When CH3NCH2 adsorbed on the ZrAl3(110) surface, D0₂₃ structure, Al-terminated is calculated with rev-vdW-DF2, the vibrational zero-point energy change accompanying adsorption is 0.04 eV, the net adsorbate charge (Bader partitioning of the electron density) is -1.50 e, the change in work function due to adsorption of one adsorbate per 1.47 nm² is -0.10 eV and the highest-frequency harmonic mode of the adsorbate is 2957 1/cm. When adsorbed SiH3Br on Sc–Si-terminated ScSi(010) (lattice constants ordered c < a < b) is calculated with rev-vdW-DF2 (remark: some starts fell apart, so it may be short-lived), the vibrational zero-point energy change accompanying adsorption is -0.07 eV, the net adsorbate charge (Bader partitioning of the electron density) is -1.20 e, the change in work function due to adsorption of one adsorbate per 1.16 nm² is 0.81 eV and the highest-frequency harmonic mode of the adsorbate is 2046 1/cm. When AlHI2 adsorbed on the Al-terminated Ni2Al3(10-11) surface is calculated with rev-vdW-DF2, the vibrational zero-point energy change accompanying adsorption is 0.01 eV, the net adsorbate charge (Bader partitioning of the electron density) is -1.14 e, the change in work function due to adsorption of one adsorbate per 1.21 nm² is 0.49 eV and the highest-frequency harmonic mode of the adsorbate is 1843 1/cm. When CH3CCH on Si/Ti-terminated Ti5Si3(0001) is calculated with rev-vdW-DF2 (remark: the program warned about an electronic state), the vibrational zero-point energy change accompanying adsorption is 0.06 eV, the net adsorbate charge (Bader partitioning of the electron density) is -1.66 e, the change in work function due to adsorption of one adsorbate per 1.44 nm² is -0.33 eV and the highest-frequency harmonic mode of the adsorbate is 2999 1/cm. When CH3CH2CCH adsorbed on Co/Si-terminated CoSi2(110) is calculated with rev-vdW-DF2, the vibrational zero-point energy change accompanying adsorption is 0.07 eV, the net adsorbate charge (Bader partitioning of the electron density) is -1.45 e, the change in work function due to adsorption of one adsorbate per 1.21 nm² is -0.37 eV and the highest-frequency harmonic mode of the adsorbate is 3012 1/cm. When CH3CH2CHCH2 adsorbed on Ir(100) is calculated with rev-vdW-DF2, the vibrational zero-point energy change accompanying adsorption is -0.02 eV, the net adsorbate charge (Bader partitioning of the electron density) is -0.06 e, the change in work function due to adsorption of one adsorbate per 1.19 nm² is -0.64 eV and the highest-frequency harmonic mode of the adsorbate is 3015 1/cm. We ran rev-vdW-DF2 on O2 on (131)-oriented C54 TiSi2 with a mixed Si/Ti terminating layer (crystal axes chosen so that a < b < c) (remark: some starts fell apart, so it may be short-lived) and found that its vibrational zero-point energy change accompanying adsorption is 0.05 eV, its net adsorbate charge (Bader partitioning of the electron density) is -1.34 e, its change in work function due to adsorption of one adsorbate per 1.11 nm² is 0.52 eV and its highest-frequency harmonic mode of the adsorbate is 766 1/cm. We ran rev-vdW-DF2 on Co(acac)2 adsorbed on Al/Co-terminated CoAl(110) (acac: acetylacetonate) (remark: the program warned about an electronic state) and found that its vibrational zero-point energy change accompanying adsorption is -0.06 eV and its net adsorbate charge (Bader partitioning of the electron density) is -2.93 e. We ran rev-vdW-DF2 on MoO2(acac)2 adsorbed on Mo(111) (acac: acetylacetonate) (remark: some starts fell apart, so it may be short-lived) and found that its vibrational zero-point energy change accompanying adsorption is -0.14 eV. When Al(iPr-amd)Cl2 adsorbed on Al/Cu-terminated η2-CuAl(001) (axes b < c < a) (iPr-amd: N,N'-diisopropylacetamidinate) is calculated with rev-vdW-DF2, the vibrational zero-point energy change accompanying adsorption is 0 eV, the net adsorbate charge (Bader partitioning of the electron density) is -0.55 e, the change in work function due to adsorption of one adsorbate per 1.48 nm² is -0.88 eV and the highest-frequency harmonic mode of the adsorbate is 3063 1/cm. When SiHI3 adsorbed on Mo/Si-terminated tetragonal MoSi2(110) is calculated with rev-vdW-DF2 (remark: some starts fell apart, so it may be short-lived), the vibrational zero-point energy change accompanying adsorption is 0 eV, the net adsorbate charge (Bader partitioning of the electron density) is -0.59 e, the change in work function due to adsorption of one adsorbate per 1.25 nm² is 0.18 eV and the highest-frequency harmonic mode of the adsorbate is 2052 1/cm. We ran rev-vdW-DF2 on HfI4 on Hf/N-terminated HfN(100) and found that its vibrational zero-point energy change accompanying adsorption is 0.02 eV, its net adsorbate charge (Bader partitioning of the electron density) is -0.86 e, its change in work function due to adsorption of one adsorbate per 1.03 nm² is 0.88 eV and its highest-frequency harmonic mode of the adsorbate is 159 1/cm. When CH3CCH on Al/Ru-terminated RuAl(110) is calculated with rev-vdW-DF2, the vibrational zero-point energy change accompanying adsorption is 0.06 eV, the net adsorbate charge (Bader partitioning of the electron density) is -1.20 e, the change in work function due to adsorption of one adsorbate per 1.01 nm² is -0.44 eV and the highest-frequency harmonic mode of the adsorbate is 2991 1/cm. When Al(N(CH3)2)2Cl adsorbed on Al-terminated NiAl(100) is calculated with rev-vdW-DF2, the vibrational zero-point energy change accompanying adsorption is 0.05 eV, the change in work function due to adsorption of one adsorbate per 1.0 nm² is -0.15 eV and the highest-frequency harmonic mode of the adsorbate is 2993 1/cm.